{"compound": "Na₂InAsTe₄", "space_group": "P2/m", "method": "r2SCAN+rVV10", "convex hull distance ΔE_hull [meV per atom]": 44, "E_coh per atom [eV/atom]": 2.80, "mass per unit volume [g/cm^3]": 5.36, "E_form (SOC) [eV/atom]": -0.547}
{"compound": "SrLaON", "space_group": "Pbcm", "method": "r²SCAN", "convex hull distance ΔE_hull [meV per atom]": 74, "E_coh per atom [eV/atom]": 5.52, "mass per unit volume [g/cm^3]": 5.08}
{"compound": "tin tungstate", "space_group": "P2₁/c", "method": "r²SCAN", "electron occupation of the 5s subshell per tin atom": 1.7, "centre of gravity of the occupied Sn 5s states with respect to the top of the valence band [eV]": -3.46, "electron occupation of the 5p subshell per tin atom": 0.9, "centre of gravity of the occupied Sn 5p states with respect to the top of the valence band [eV]": -3.74, "electron occupation of the 5d subshell per tungsten atom": 3.1, "centre of gravity of the occupied W 5d states with respect to the top of the valence band [eV]": -5.24}
{"compound": "Cs₂KBi₂Cl₉ (cesium potassium bismuth chloride)", "space_group": "P321", "method": "r2SCAN+rVV10", "Cs-site V_zz [×10²¹ V/m²]": 2.33, "Cs quadrupolar asymmetry parameter η_Q": 0.00, "absolute value of the nuclear quadrupole coupling constant of cesium [MHz]": 0.193, "frequency of the uppermost Cs NQR line [MHz]": 0.041, "K-site V_zz [×10²¹ V/m²]": 0.86, "K quadrupolar asymmetry parameter η_Q": 0.00}
{"compound": "Li(NH₃)I", "space_group": "Cmc2₁", "method": "HSE", "calculated direct gap E_g^dir [eV]": 5.25, "calculated band gap including spin-orbit coupling [eV]": 4.95, "calculated E_g^dir (with SOC) [eV]": 4.95}
{"compound": "C₁₆H₁₆O₂S", "space_group": "P1̄", "method": "r2SCAN+rVV10", "K/G": 1.98, "compressional wave velocity [km s⁻¹]": 4.02, "shear wave velocity [km s⁻¹]": 2.21, "average sound speed v_avg [km s⁻¹]": 2.46, "characteristic Debye temperature Θ [K]": 350, "κ_min [W m-1 K-1]": 1.1}
{"compound": "Ba-Ca-Pd-Al compound BaCaPdAl", "space_group": "R3m", "method": "r2SCAN+rVV10", "unscreened plasma frequency [eV]": 3.49, "rms band velocity at the Fermi level [×10⁵ m/s]": 4.53, "λ × ρ_0 [×10⁻¹⁶ Ω m²]": 20.3, "lowest Drude plasma frequency [eV]": 2.24, "Drude plasma energy (maximum over directions) [eV]": 3.97, "electrical resistivity times electron mean free path (ρ·λ) for transport along the best axis [×10⁻¹⁶ Ω m²]": 16.2}
{"compound": "Li₂MgZrTe₄ (lithium magnesium zirconium telluride)", "space_group": "P2/m", "method": "r2SCAN+rVV10", "formation energy [eV/atom]": -1.06}